Computed values

Sc4S5Se in C2/m, (010) surface, 3.7 Å film by HSE06 => surface energy 0.60 J/m²
Y5PtZn4(110) surface in P4/mmm, film thickness 7.5 Å by PBEsol => surface energy 1.20 J/m²
KGdS2(11-20) surface in R-3m, film thickness 6.1 Å by r2SCAN => surface energy 0.84 J/m²
In2GeSTe2(110) surface in I4mm, film thickness 11.8 Å by vdW-DF2 (remark: doubtful: it includes the strain energy of another functional's geometry) => surface energy 0.07 J/m²